Simulation summary

Within SevenNet-l3i5 (machine-learned potential), Mn1 V10 in #12 is found to have a min. optical phonon freq. at Γ (imag. as negative) of 96.64 cm-1.
Within PET-OMat-S (machine-learned potential), As2 Sc3 Se1 in #71 is found to have a min. optical phonon freq. at Γ (imag. as negative) of 106.6 cm-1.
Br4 Ca1 Tl2 in #12 was studied in DFT (PBEsol), where its min. optical phonon freq. at Γ (imag. as negative) equals 27.50 cm-1.
Within DFT (PBEsol), Au2 Bi1 In2 in #36 is found to have a min. optical phonon freq. at Γ (imag. as negative) of 27.88 cm-1.
Ba1 Cu1 Ga2 in #63 was studied in r2SCAN meta-GGA, where its min. optical phonon freq. at Γ (imag. as negative) equals 53.51 cm-1.
Ni3In2 in P63/mmc was studied in DFT (PBEsol), where its min. optical phonon freq. at Γ (imag. as negative) equals 51.51 cm-1.
Al2 Pt3 Zn1 Zr3 in #38 was studied in PET-OMat-S (machine-learned potential), where its min. optical phonon freq. at Γ (imag. as negative) equals 93.88 cm-1.
Within DFT (PBEsol), Ag2 Ca1 F8 Zn1 in #12 is found to have a min. optical phonon freq. at Γ (imag. as negative) of 49.76 cm-1.
Within DFT (PBEsol), Hf2 Mg3 in #166 is found to have a min. optical phonon freq. at Γ (imag. as negative) of 61.74 cm-1.
Within MACE-MPA-0+D3(BJ) (machine-learned potential), Ga2GeS in I-42d is found to have a min. optical phonon freq. at Γ (imag. as negative) of 45.44 cm-1.
Within PET-OMat-S (machine-learned potential), Ag6 Sn2 Zn1 in #71 is found to have a min. optical phonon freq. at Γ (imag. as negative) of 28.90 cm-1.
Within MACE-MPA-0 (machine-learned potential), Ge1 Hf2 Nb1 in #123 is found to have a min. optical phonon freq. at Γ (imag. as negative) of 73.08 cm-1.
Within PET-OMat-S (machine-learned potential), Mn1 Mo1 V2 in #225 is found to have a min. optical phonon freq. at Γ (imag. as negative) of 242.2 cm-1.
Within EAM (force field), Co1 Ni2 Pd1 in #119 is found to have a min. optical phonon freq. at Γ (imag. as negative) of 161.0 cm-1.
Within PET-OMat-S (machine-learned potential), Al5 As2 P3 in #8 is found to have a min. optical phonon freq. at Γ (imag. as negative) of 85.96 cm-1.
Within DFT (PBEsol), Ga1 Ge1 Pt2 Sr1 in #129 is found to have a min. optical phonon freq. at Γ (imag. as negative) of 42.56 cm-1.
Al1 Cu3 La2 in #194 was studied in PET-OMat-S (machine-learned potential), where its min. optical phonon freq. at Γ (imag. as negative) equals 35.33 cm-1.
Within r2SCAN meta-GGA, Fe3Co2Pt in P-3m1 is found to have a min. optical phonon freq. at Γ (imag. as negative) of 129.6 cm-1.
Within DFT (PBEsol), Ag2 Mg1 Se4 Te1 in #74 is found to have a min. optical phonon freq. at Γ (imag. as negative) of 33.83 cm-1.
Within DFT (PBEsol), Fe1 Mn4 Ni4 Pt1 in #83 is found to have a min. optical phonon freq. at Γ (imag. as negative) of 87.61 cm-1.
Within DFT (PBEsol), Ag1 Al3 Fe2 in #123 is found to have a min. optical phonon freq. at Γ (imag. as negative) of 82.23 cm-1.
Within DFT (PBEsol), In1 N2 Sb1 Ti4 in #187 is found to have a min. optical phonon freq. at Γ (imag. as negative) of 71.75 cm-1.
Within MACE-MPA-0 (machine-learned potential), SrRh2As2 in P21/c is found to have a min. optical phonon freq. at Γ (imag. as negative) of 23.42 cm-1.
Within SevenNet-0 (machine-learned potential), Au2 In3 Ir1 Y3 in #189 is found to have a min. optical phonon freq. at Γ (imag. as negative) of 34.89 cm-1.
Ag1 Gd1 Si1 in #189 was studied in DFT (PBEsol), where its min. optical phonon freq. at Γ (imag. as negative) equals 89.17 cm-1.
Within DFT (PBEsol), Ca1 N2 Sn1 in #166 is found to have a min. optical phonon freq. at Γ (imag. as negative) of 151.3 cm-1, a mean clamped-ion dielectric constant of 7.382 and a long-wavelength index of refraction (isotropic average) of 2.717.
Within DFT (PBEsol), UAu2Al2 in Cmme (remark: not the ground state) is found to have a min. optical phonon freq. at Γ (imag. as negative) of 47.89 cm-1.
Co1 Ge1 Mn1 in #189 was studied in r2SCAN meta-GGA (remark: doubtful: it relaxed to a cell whose proportions differ from the given one's by over 8%), where its min. optical phonon freq. at Γ (imag. as negative) equals 93.10 cm-1.
Within MACE-MPA-0 (machine-learned potential), Co8 In1 in #139 is found to have a min. optical phonon freq. at Γ (imag. as negative) of 104.8 cm-1.
Fr1 Rb2 Ta1 Te4 in #121 was studied in PET-MAD-S 1.6+D3(BJ) (machine-learned potential), where its min. optical phonon freq. at Γ (imag. as negative) equals 27.25 cm-1.
Within SevenNet-l3i5+D3(BJ) (machine-learned potential), F3 Ge1 K1 in #11 is found to have a min. optical phonon freq. at Γ (imag. as negative) of 43.95 cm-1.
lacunar spinel V₄GeSe₈ in #216 was studied in PET-OMat-S (machine-learned potential), where its min. optical phonon freq. at Γ (imag. as negative) equals 67.70 cm-1.